DFT results

At the optB88-vdW on rev-vdW-DF2 geometries level, an ordered monolayer of the carboxylic acid C13H10O2 (R-COOH → RCOO* + ½ H2, R = biphenyl-4-yl) on (111) face of bare rhodium (remark: not checked against measurements; a small difference, which magnifies errors) shows an energy change per molecule added on taking the packing density from 3.22 to 4.02 per nm² (negative if energy is released) of -2.4 eV and an energy change per molecule added on taking the packing density from 4.02 to 4.60 per nm² (negative if energy is released) of -2.2 eV. At the BEEF-vdW on rev-vdW-DF2 geometries level, an ordered monolayer of the phosphonic acid C6H6F9O3P (R-PO(OH)2 → RPO3H* + ½ H2, R = 1H,1H,2H,2H-perfluorohexyl) on adsorbate-free RuAl(110) (remark: not checked against measurements; r2SCAN+rVV10's magnetism here may be an artefact; a small difference, which magnifies errors) shows an energy change per molecule added on taking the packing density from 2.28 to 2.66 per nm² (negative if energy is released) of -2.5 eV and an energy change per molecule added on taking the packing density from 2.66 to 3.19 per nm² (negative if energy is released) of -2.2 eV. According to rev-vdW-DF2, an ordered monolayer of the alcohol C12H26O (R-OH → RO* + H*, R = dodecyl, H* on a surface anion) on pristine (110) surface of rutile TiO2 (remark: not checked against measurements; sensitive to the slab's thickness; a small difference, which magnifies errors; at one density or more, not every molecule is bonded to the surface; at one density or more, protons moved, so the layer isn't quite the equation's product) has an energy change per molecule added on taking the packing density from 3.49 to 5.23 per nm² (negative if energy is released) of -1.3 eV. According to BEEF-vdW on rev-vdW-DF2 geometries, an ordered monolayer of the carboxylic acid C7H6O2 (R-COOH → RCOO* + ½ H2, R = phenyl) on (110) face of bare copper (remark: not checked against measurements; a thicker slab binds a little more weakly; a small difference, which magnifies errors) has an energy change per molecule added on taking the packing density from 3.19 to 3.72 per nm² (negative if energy is released) of -3.5 eV and an energy change per molecule added on taking the packing density from 3.72 to 4.46 per nm² (negative if energy is released) of -1.1 eV. According to rev-vdW-DF2, an ordered monolayer of the phosphonic acid C12H11O3P (R-PO(OH)2 → RPO3H* + ½ H2, R = biphenyl-4-yl) on (110) face of bare tantalum (remark: not checked against measurements; a small difference, which magnifies errors; at one density or more, a proton has passed between the heads, so the equation gives their average form) has an energy change per molecule added on taking the packing density from 4.35 to 5.21 per nm² (negative if energy is released) of -0.8 eV. At the rev-vdW-DF2 level, an ordered monolayer of the thiol C18H38S (R-SH → RS* + ½ H2, R = octadecyl) on adsorbate-free NiAl(110) (remark: not checked against measurements; a small difference, which magnifies errors) shows an energy change per molecule added on taking the packing density from 3.46 to 4.33 per nm² (negative if energy is released) of -2.5 eV. At the BEEF-vdW on rev-vdW-DF2 geometries level, an ordered monolayer of the carboxylic acid C12H24O2 (R-COOH → RCOO* + ½ H2, R = undecyl) on (111) face of bare nickel (remark: not checked against measurements; a small difference, which magnifies errors) shows an energy change per molecule added on taking the packing density from 3.85 to 4.81 per nm² (negative if energy is released) of -0.9 eV and an energy change per molecule added on taking the packing density from 4.81 to 5.50 per nm² (negative if energy is released) of -0.1 eV. According to BEEF-vdW on rev-vdW-DF2 geometries, an ordered monolayer of the amine C8H19N (R-NH2 → RNH2*, R = octyl) on bare ZrN(100) (remark: not checked against measurements; a small difference, which magnifies errors) has an energy change per molecule added on taking the packing density from 3.18 to 3.82 per nm² (negative if energy is released) of -0.8 eV and an energy change per molecule added on taking the packing density from 3.82 to 4.77 per nm² (negative if energy is released) of -1.5 eV. According to BEEF-vdW on rev-vdW-DF2 geometries, an ordered monolayer of the phosphonic acid C6H7O3P (R-PO(OH)2 → RPO3H* + H*, R = phenyl, H* on a surface anion) on bare AlN(10-10) (remark: not checked against measurements; a small difference, which magnifies errors; at one density or more, protons moved, so the layer isn't quite the equation's product; at one density or more, the molecules pull a cation off the surface, and may etch it) has an energy change per molecule added on taking the packing density from 3.24 to 4.32 per nm² (negative if energy is released) of -2.6 eV. According to r²SCAN+rVV10 on rev-vdW-DF2 geometries, an ordered monolayer of the alcohol C12H26O (R-OH → RO* + ½ H2, R = dodecyl) on (111) face of bare aluminum (remark: not checked against measurements; a thicker slab binds a little more weakly; a small difference, which magnifies errors) has an energy change per molecule added on taking the packing density from 3.63 to 4.15 per nm² (negative if energy is released) of -2.5 eV and an energy change per molecule added on taking the packing density from 4.15 to 4.84 per nm² (negative if energy is released) of -1.8 eV. According to BEEF-vdW on rev-vdW-DF2 geometries, an ordered monolayer of the amine C6H7N (R-NH2 → RNH2*, R = phenyl) on unmodified ZrO2(001) in the monoclinic phase (remark: not checked against measurements; the surface may rebuild to a lower form; a small difference, which magnifies errors; at one density or more, includes a rearrangement of the surface) has an energy change per molecule added on taking the packing density from 2.48 to 3.73 per nm² (negative if energy is released) of -1.1 eV. According to BEEF-vdW on rev-vdW-DF2 geometries, an ordered monolayer of the phosphonic acid C18H39O3P (R-PO(OH)2 → RPO3* + H2, R = octadecyl) on (111) face of bare platinum (remark: not checked against measurements; a small difference, which magnifies errors) has an energy change per molecule added on taking the packing density from 3.75 to 4.28 per nm² (negative if energy is released) of 0.6 eV and an energy change per molecule added on taking the packing density from 4.28 to 5.00 per nm² (negative if energy is released) of 1.7 eV. At the r²SCAN+rVV10 on rev-vdW-DF2 geometries level, an ordered monolayer of the phosphonic acid C10H6F17O3P (R-PO(OH)2 → RPO3H* + H*, R = 1H,1H,2H,2H-perfluorodecyl, H* on a surface anion) on bare rutile GeO2(110) (remark: not checked against measurements; sensitive to the slab's thickness; a small difference, which magnifies errors; at one density or more, a proton has passed between the heads, so the equation gives their average form) shows an energy change per molecule added on taking the packing density from 2.80 to 3.74 per nm² (negative if energy is released) of -2.3 eV. According to rev-vdW-DF2, an ordered monolayer of the amine C4H11N (R-NH2 → RNH2*, R = butyl) on clean hexagonal La2O3(0001) slab (remark: not checked against measurements; a small difference, which magnifies errors) has an energy change per molecule added on taking the packing density from 2.99 to 3.74 per nm² (negative if energy is released) of -0.9 eV and an energy change per molecule added on taking the packing density from 3.74 to 4.99 per nm² (negative if energy is released) of -0.2 eV. At the optB88-vdW on rev-vdW-DF2 geometries level, an ordered monolayer of the phosphonic acid C11H25O4P (R-PO(OH)2 → RPO3H* + ½ H2, R = 11-hydroxyundecyl) on adsorbate-free TiN(100) (remark: not checked against measurements; a small difference, which magnifies errors) shows an energy change per molecule added on taking the packing density from 3.20 to 3.74 per nm² (negative if energy is released) of -5.3 eV and an energy change per molecule added on taking the packing density from 3.74 to 4.48 per nm² (negative if energy is released) of -4.9 eV. According to BEEF-vdW on rev-vdW-DF2 geometries, an ordered monolayer of the carboxylic acid C12H25NO2 (R-COOH → RCOO* + H*, R = 11-aminoundecyl, H* on a surface anion) on bare GaN(10-10) (remark: not checked against measurements; a small difference, which magnifies errors) has an energy change per molecule added on taking the packing density from 2.43 to 3.04 per nm² (negative if energy is released) of -4.2 eV and an energy change per molecule added on taking the packing density from 3.04 to 4.06 per nm² (negative if energy is released) of -2.5 eV. According to optB88-vdW on rev-vdW-DF2 geometries, an ordered monolayer of the carboxylic acid C13H26O2 (R-COOH → RCOO* + ½ H2, R = dodecyl) on (110) face of bare niobium (remark: not checked against measurements; a small difference, which magnifies errors; at one density or more, a carboxylate has bent over, and binds through its carbon too) has an energy change per molecule added on taking the packing density from 3.72 to 4.34 per nm² (negative if energy is released) of -3.7 eV and an energy change per molecule added on taking the packing density from 4.34 to 5.21 per nm² (negative if energy is released) of -3.3 eV. At the rev-vdW-DF2 level, an ordered monolayer of the thiol C4H10S (R-SH → RS* + H*, R = butyl, H* on a surface anion) on adsorbate-free RuO2(110) (remark: not checked against measurements; r2SCAN+rVV10's magnetism here may be an artefact; a small difference, which magnifies errors; at one density or more, without spin, though the layer may be magnetic) shows an energy change per molecule added on taking the packing density from 2.55 to 3.40 per nm² (negative if energy is released) of -1.5 eV and an energy change per molecule added on taking the packing density from 3.40 to 5.10 per nm² (negative if energy is released) of -1.7 eV. According to rev-vdW-DF2, an ordered monolayer of the amine C12H27N (R-NH2 → RNH2*, R = dodecyl) on adsorbate-free TiC(100) (remark: not checked against measurements; a small difference, which magnifies errors) has an energy change per molecule added on taking the packing density from 3.57 to 4.29 per nm² (negative if energy is released) of -1.4 eV and an energy change per molecule added on taking the packing density from 4.29 to 5.36 per nm² (negative if energy is released) of -1.5 eV. At the BEEF-vdW on rev-vdW-DF2 geometries level, an ordered monolayer of the amine C6H7N (R-NH2 → RNH2*, R = phenyl) on bare CoSi2(111), ending in a Si-Co-Si trilayer (remark: not checked against measurements; a small difference, which magnifies errors; at one density or more, not every molecule is bonded to the surface) shows an energy change per molecule added on taking the packing density from 3.28 to 4.10 per nm² (negative if energy is released) of 0.0 eV. At the r²SCAN+rVV10 on rev-vdW-DF2 geometries level, an ordered monolayer of the sulfonic acid C8H18O3S (R-SO3H → RSO3* + ½ H2, R = octyl) on (111) face of bare silver (remark: not checked against measurements; a small difference, which magnifies errors) shows an energy change per molecule added on taking the packing density from 3.47 to 3.97 per nm² (negative if energy is released) of -2.1 eV and an energy change per molecule added on taking the packing density from 3.97 to 4.63 per nm² (negative if energy is released) of -2.0 eV. At the BEEF-vdW on rev-vdW-DF2 geometries level, an ordered monolayer of the phosphonic acid C12H27O3P (R-PO(OH)2 → RPO3H* + H*, R = dodecyl, H* on a surface anion) on adsorbate-free MgO(100) (remark: not checked against measurements; a small difference, which magnifies errors) shows an energy change per molecule added on taking the packing density from 3.25 to 3.79 per nm² (negative if energy is released) of -1.6 eV. At the r²SCAN+rVV10 on rev-vdW-DF2 geometries level, an ordered monolayer of the alcohol C12H26O (R-OH → RO* + ½ H2, R = dodecyl) on (0001) face of bare cobalt (remark: not checked against measurements; a small difference, which magnifies errors) shows an energy change per molecule added on taking the packing density from 3.81 to 4.76 per nm² (negative if energy is released) of -2.5 eV and an energy change per molecule added on taking the packing density from 4.76 to 5.44 per nm² (negative if energy is released) of -0.3 eV. According to optB88-vdW on rev-vdW-DF2 geometries, an ordered monolayer of the phosphonic acid C11H25O3P (R-PO(OH)2 → RPO3H* + H*, R = undecyl, H* on a surface anion) on unpassivated (10-10) face of wurtzite ZnO (remark: not checked against measurements; a small difference, which magnifies errors; at one density or more, a proton has passed between the heads, so the equation gives their average form) has an energy change per molecule added on taking the packing density from 2.98 to 3.98 per nm² (negative if energy is released) of -3.4 eV.